DFT results

crystal & symmetry & system & method & remark & electron band mass [mₑ] \\
\hline
SnSiO$_4$ & P6$_3$mc & - & r²SCAN+rVV10 & - & 0.51 \\
Si$_2$GeO$_6$ & C222 & -1% biaxial strain parallel to (100) & PBE+D3(BJ) & - & 0.54 \\
Mg2Cd3Zn3O8 & P3m1 & -2.4% uniaxial strain along [0001] & DFT (LDA) & - & 0.14 \\
WMo$_3$S$_4$Se$_4$ & Pm & - & GFN1-xTB (tight binding) & doubtful: it relaxed to a cell whose proportions differ from the given one's by over 8% & 0.87 \\
In2GaAlO6 & R3 & - & DFT-PBEsol & - & 0.22 \\
3R-MoSSe & R3m & - & PBE+D3(BJ) & - & 0.59 \\
Mg$_2$GeSiO$_6$ & Cc & - & RPBE+D3 & - & 0.44 \\
Sr2MgWO6 & I4/m & -1% biaxial strain in the (001) plane & DFT-PBEsol & - & 1.20 \\
MgZn3O4 & P3m1 & - & DFT (LDA) & - & 0.20 \\
Bi$_2$YScO$_6$ & P3m1 & - & DFT (r2SCAN) & - & 0.53 \\
ZnSiN$_2$ (zinc silicon nitride) & R3m & - & PBE+D3(BJ) & - & 0.26 \\
arsenopyrite iron arsenide sulfide & - & - & WC & doubtful & 2.92 \\
MnNiF$_4$ & Cmmm & - & DFT-PBEsol & doubtful & 2.40 \\
Li$_2$VNbO$_6$ & R$\bar{3}$ & - & PBE+U & doubtful & 0.59 \\
VNbO$_5$ & Pm & -0.8% biaxial strain parallel to (001) & DFT-PBEsol & - & 0.98 \\
Sn$_4$S$_7$Se & R3m & +3.6% biaxial strain parallel to (0001) & DFT-PBEsol & - & 0.23 \\
AlGa3O6 & Cm & +2% biaxial strain in the (010) plane, other dimensions held & DFT-PBEsol & - & 0.26 \\
Zn$_2$SSe & P3m1 & -0.5% biaxial strain parallel to (0001) & DFT (r2SCAN) & - & 0.17 \\
GaAl2N3 & P63mc & +3.6% shear strain between [1-100] and [0001] & revPBE+D3(BJ) & - & 0.26 \\
GaNbO4 & Pmc21 & +2.25% shear strain between [100] and [010] & DFT-PBEsol & doubtful & 2.38 \\
MgCd$_5$S$_6$ & P31m & +1% axial strain in the [0001] direction & DFT (r2SCAN) & - & 0.19 \\
Pb2ZrTiO6 & P4/mmm & - & mBJ & doubtful & 1.05 \\
Ga$_2$AsP & Cm & +2% axial strain in the [001] direction & rSCAN & - & 0.09 \\
W3MoTe8 & Pmm2 & - & PBE+D3(BJ) & doubtful & 0.41 \\